Q: What does r2SCAN give for Y3FeO6 (space group R3)?
A: The density is 5.23 g/cm³, the energy above competing phases is 115 meV/atom and the cohesive energy is 6.63 eV/atom.

Q: What does r2SCAN give for LaTiGe3 (space group P63/mmc, #194)?
A: The density is 6.58 g/cm³, the energy above competing phases is -57 meV/atom, the cohesive energy is 4.83 eV/atom and the states at Fermi level is 0.25 per eV per atom.

Task: estimate the r2SCAN result for TlMgVO4 (space group P1).
Answer: density 4.75 g/cm³, energy above competing phases 26 meV/atom and cohesive energy 5.21 eV/atom

Q: What does HSE06 give for Ba2HoTaO6 (space group I4/m)?
A: The density is 7.97 g/cm³ and the energy above competing phases is -67 meV/atom.

Task: estimate the r²SCAN+rVV10 result for Mg2ScAlSe5 (space group P3m1, #156).
Answer: density 4.20 g/cm³, energy above competing phases 18 meV/atom and cohesive energy 4.26 eV/atom

Task: estimate the r²SCAN+rVV10 result for Rb3Cu3Br5Cl3 (space group Pmmm, #47) (nonmagnetic calculation).
Answer: density 4.18 g/cm³, cohesive energy 3.08 eV/atom and states at Fermi level 0.287 per eV per atom

Task: estimate the r2SCAN result for TiV2S4 (space group C2/m, #12).
Answer: density 3.86 g/cm³, energy above competing phases 33 meV/atom, cohesive energy 5.09 eV/atom and states at Fermi level 0.20 per eV per atom

Q: What does r2SCAN give for ScMn6Ga6 (space group Amm2, #38)?
A: The density is 6.58 g/cm³, the energy above competing phases is 41 meV/atom, the cohesive energy is 3.37 eV/atom and the states at Fermi level is 0.29 per eV per atom.

Q: What does r2SCAN give for Ba3Hf2O7 (space group I4/mmm)?
A: The density is 7.70 g/cm³, the energy above competing phases is -1 meV/atom and the cohesive energy is 6.76 eV/atom.

Task: estimate the r2SCAN result for cesium fluoride (CsF) (space group F-43m, #216).
Answer: density 3.55 g/cm³ and cohesive energy 3.54 eV/atom
Measurements on CsF (Fm-3m) find a density of 4.64 g/cm³ (single crystal) and a cohesive energy of 171.5 kcal/mol.

Task: estimate the r2SCAN result for D0a NbNi3.
Answer: density 9.28 g/cm³, cohesive energy 5.38 eV/atom and states at Fermi level 0.631 per eV per atom

Q: What does PBE give for ErPtGe (space group Pnma, #62)?
A: The density is 12.49 g/cm³, the energy above competing phases is -139 meV/atom and the states at Fermi level is 0.41 per eV per atom.

Q: What does PBE give for carbon nitride (C3N4) (space group I-42m, #121)?
A: The density is 3.64 g/cm³, the energy above competing phases is 630 meV/atom and the cohesive energy is 5.76 eV/atom.
As measured, C3N4 (cubic (c-C3N4), primitive) has a density of 2.62 g/cm³ (X-ray density, recovered to ambient, X-ray diffraction).

Task: estimate the PBE result for Sc2Cu2Be15 (space group C2/m, #12).
Answer: density 3.12 g/cm³, energy above competing phases 3 meV/atom, cohesive energy 3.92 eV/atom and states at Fermi level 0.31 per eV per atom

Task: estimate the r²SCAN+D4 result for B3O3F3 (space group R3).
Answer: density 1.92 g/cm³

Task: estimate the r²SCAN+rVV10 result for LiLuMgSe3 (space group R3m, #160).
Answer: density 4.96 g/cm³ and cohesive energy 4.40 eV/atom

Task: estimate the r2SCAN result for potassium tin iodide (KSnI3) (space group R-3, #148).
Answer: density 3.78 g/cm³, energy above competing phases 19 meV/atom and cohesive energy 2.56 eV/atom

Q: What does r2SCAN give for LaBiIrO6 (space group P21, #4)?
A: The density is 8.03 g/cm³, the energy above competing phases is 18 meV/atom and the cohesive energy is 5.13 eV/atom.

Q: What does r²SCAN+rVV10 give for CsPd2F5 (space group Imma, #74)?
A: The density is 5.49 g/cm³, the energy above competing phases is 7 meV/atom and the cohesive energy is 3.66 eV/atom.

Q: What does PBE give for Nb2Ir2BeGa2 (space group P-4m2, #115)?
A: The density is 10.70 g/cm³, the energy above competing phases is 36 meV/atom and the cohesive energy is 5.81 eV/atom.

Task: estimate the r2SCAN result for Mn3ThN4 (space group I-42m, #121).
Answer: density 7.90 g/cm³, cohesive energy 5.21 eV/atom and states at Fermi level 0.287 per eV per atom

Task: estimate the PBE result for BaMg4Si2 (space group P42/mnm, #136).
Answer: density 2.89 g/cm³, energy above competing phases 32 meV/atom, cohesive energy 2.65 eV/atom and states at Fermi level 0.37 per eV per atom

Q: What does PBE give for low-temperature orthorhombic sodium cyanide (space group Pmmn, #59)?
A: The density is 1.63 g/cm³, the energy above competing phases is 193 meV/atom and the cohesive energy is 4.92 eV/atom.
Experimentally, NaCN (cubic, Fm-3m) has a density of 1.6 g/cm³.

Task: estimate the r²SCAN+rVV10 result for TlAuCl2 (space group I4/mcm, #140).
Answer: density 7.31 g/cm³ and cohesive energy 2.96 eV/atom